Calculated properties

5-atom Sb nanocluster on the Si(100)-(2×1) surface whose dimer atoms are each terminated by one H, unreacted with the surface | rev-vdW-DF2 (remark: the same calculation in r2SCAN+rVV10 missed its lab check; the flat form isn't level) | heaped or upright minus flat-lying energy difference: -0.93 eV
amorphous GaZnO_x (Ga/Zn = 1/2), O atom (bonded to 2 Ga and 1 Zn; 3.81 Å from the defect) at interstitial H (charge -1; as a hydroxyl; nearest metals Zn at 2.5 Å, Ga at 2.5 Å, Zn at 2.6 Å, Ga at 2.7 Å and Zn at 2.8 Å) | HSE06 on r²SCAN geometries (remark: such values missed their lab check; a learned potential made the glass; it may ionize in a larger cell; metals trap two of the electrons, and in HSE06 such forms are almost never as stable as charge +1) | C_Q(¹⁷O): 5.50 MHz
Ge(100)-(2×1), with one H on each dimer atom, gain peak (mostly the N-C stretch of CH2 bonded to C and N; the lower in wavenumber of 2 such) in the infrared difference spectrum (after less before, reacting groups only, field normal to the surface, 20 cm-1 line width) of the step Ge-H* + Hf(NEtMe)4 → Ge-Hf(NEtMe)3* + HNEtMe, 1.3 nm² cell | r²SCAN+rVV10 (remark: not checked against measurements; the product may have lower forms) | IR intensity gained per cell (single-line equivalent at equal height): 14 km/mol
adsorbed CH3C(C)CH → adsorbed CH2C(C)CH + adsorbed H on θ-CuAl2(101) with Al/Cu termination | rev-vdW-DF2 (remark: not checked against measurements) | energy change of the surface reaction, each species adsorbed on its own: 0.45 eV
trimethylindium (TMIn) adsorbed on a bare Nb(110) slab, coverage 0.81 per nm², intact | r²SCAN+rVV10 (remark: at best metastable, as a reacted form is lower in r2SCAN+rVV10) | adsorbate net charge from Bader analysis: -0.86 e | ΔWF on adsorption: -0.47 eV
Hf0.75Zr0.25O2:Sc (12.5 cat%) in the monoclinic P21/c phase with compensating V_O on 3.12% of sites, stress-free, one quasi-random Hf21Zr7Sc4O62 cell | r²SCAN+rVV10 | mass density: 8.372 g/cm3 | effective polar phonon frequency: 349 cm-1
GeS2 glass, reaction Ge-S + H2 → Ge-H + H-S of one molecule with one Ge-S bond, at one 2.25 Å bond picked for a low transition state, with the attacked Ge bonded to 4 S, and the leaving S to 2 Ge at an angle of 104° to the bond | r²SCAN+rVV10 (remark: not checked against measurements; a learned potential made the glass; other bonds change too; the molecule is no longer intact at the start; includes a lasting rearrangement of the glass) | pre-reactive complex energy relative to the separated reactants (free molecule and empty glass): -0.16 eV
monoclinic HfO2 (P21/c, no. 14), zirconium-scandium pair (Zr_{Hf}–Sc_{Hf}), charge 0, spin 1/2, about C1 symmetry, nucleus: Sc with 7 O at 2.06 to 2.33 Å, part of the defect, 2.19 Å from the atom with the most spin | DD-PBE0 on HSE06 geometries (remark: transition-metal guests' couplings missed their lab check) | scandium-45 isotropic hyperfine constant: -11.4 MHz | anisotropic hyperfine constant b of ⁴⁵Sc (A∥ = a + 2b): -0.32 MHz
HCHO* → HCO* + H* on EtCp-precovered Ir(111) (1.9 EtCp/nm²), 1.61 nm² cell | optB88-vdW//rev-vdW-DF2 (remark: not checked against measurements) | energy change of the surface reaction, each species adsorbed on its own: -0.45 eV
P-for-Ti substitutional defect at the coincidence heterointerface between C54 TiSi2(001) and bcc Ta(110), one solute atom per 1.18 nm², matched at 6:15 surface cells, rotated by 10.7°, Ta strained by 1.6% and 0.2%, with a the shortest axis and c the longest | RPBE (remark: not checked against measurements; an idealized interface, with no sites tried inside the Ta; the solute relaxes over 1 Å off that site) | ΔE_seg for the lowest-energy segregation site, bulk TiSi2 substitutional reference (negative = attractive): -3.16 eV
CH2CH2OH adsorbed on Mo(110) precovered with 3.6 PF3 per nm², 1.12 nm² cell | optB88-vdW//rev-vdW-DF2 (remark: the same calculation in rev-vdW-DF2 missed its lab check on clean surfaces) | E_f [CH4(g)/H2O(g)/H2(g) reference]: 0.44 eV | shift in adsorption energy vs. the clean surface (positive if weaker): -0.44 eV
cubic Y2O3 (Ia-3, no. 206), vacancy-germanium pair (V_{Y}–Ge_{Y}), charge -1, spin 1/2, on the Y site with 6 O at a mean 2.28 Å and the Y site with 6 O at a mean 2.28 Å, about C1 symmetry, nucleus: O with 2 Y at 2.21 to 2.22 Å, with the most spin | HSE06 hybrid DFT (remark: this charge is never the stable one) | isotropic ¹⁷O hyperfine constant A_iso: -36.8 MHz | ¹⁷O anisotropic hfi parameter (A∥ − a)/2: -129 MHz | ¹⁷O quadrupole coupling constant: -16.2 MHz | EFG asymmetry (V_xx − V_yy)/V_zz: 0.03 | Voronoi spin population of the atom: 0.900 electrons | l = 0 projected spin population in the atom's PAW sphere: 0.011 electrons
InGaZnO4 in the amorphous phase, Ga atom (bonded to 5 O and 1 H; to 5 O without the defect; 1.90 Å from the defect) at an O vacancy with one H 2.2 Å away (charge -1; as H on metal; the missing O was bonded to 1 In, 1 Ga and 1 Zn; the metals nearest to the vacant site are In at 1.6 Å, Ga at 1.7 Å, Zn at 2.5 Å, Zn at 2.7 Å and Ga at 3.7 Å) | r2SCAN meta-GGA (remark: not checked against measurements; a learned potential made the glass; metals trap two of the electrons, and in HSE06 such forms are almost never as stable as charge +1; without the cell's charged background, about 0.2 eV higher per unit of positive charge; with the core hole its sign may differ) | Ga 1s XPS binding energy shift (initial-state approximation) referenced to the mean of all Ga sites in the defect-free film: 0.17 eV | initial-state Ga 1s core-level binding energy shift relative to the same atom in the defect-free structure: -0.31 eV
WO2Cl–Cl bond-breaking step WO2Cl2* → WO2Cl* + Cl* on Si-terminated t-WSi2(112) with 4.0 N(CH3)2 nm⁻² preadsorbed, 1.24 nm² cell | harmonic transition-state theory on r²SCAN+rVV10//rev-vdW-DF2 (remark: the same calculation in rev-vdW-DF2 missed its lab check on clean surfaces' barriers; the surface itself rearranges; the layer rearranges into a higher form than its reference, and a lower one may exist; the saddle has no imaginary mode on a rigid slab; may be too fast, as any rise to the separated fragments isn't counted) | log10 k_fwd (s⁻¹) at 200 °C: 4.0 | log10 k_fwd (s⁻¹) at 300 °C: 5.5 | log10 k_fwd (s⁻¹) at 400 °C: 6.5
α-quartz SiO2(10-10) with 7.6 vicinal silanols per nm², etch step (*O)3SiF + HF(g) → (*O)2SiF2 + *OH (HF breaking the Si-O back bond, with a neighbouring group of the surface as the proton's relay), 1.31 nm² cell | transition-state theory on rev-vdW-DF2//r²SCAN+rVV10 (remark: r2SCAN+rVV10 missed its lab check on barriers) | log10 of the forward rate per vacant site (s⁻¹) from the gas at a reactant partial pressure of 1 Torr and 25 °C: -16.6 | log10 of the forward rate per vacant site (s⁻¹) from the gas at a reactant partial pressure of 1 Torr and 250 °C: -8.7 | log10 of the forward rate per vacant site (s⁻¹) from the gas at a reactant partial pressure of 1 Torr and 600 °C: -4.5 | decadic logarithm of the barrier-crossing rate constant in s⁻¹ from the adsorbed state at 25 °C: -16.6 | decadic logarithm of the barrier-crossing rate constant in s⁻¹ from the adsorbed state at 250 °C: -4.3 | decadic logarithm of the barrier-crossing rate constant in s⁻¹ from the adsorbed state at 600 °C: 2.1
Si-terminated hexagonal MoSi2(10-11) with Sb in place of one Si atom 4.5 Å below the surface | BEEF-vdW on rescaled rev-vdW-DF2 geometries (remark: the same calculation in rev-vdW-DF2 missed its lab check on pure metals) | reaction energy of Sb-for-Si substitution by SbH3 gas, with 3/2 H2(g) and solid Si as by-products: 0.88 eV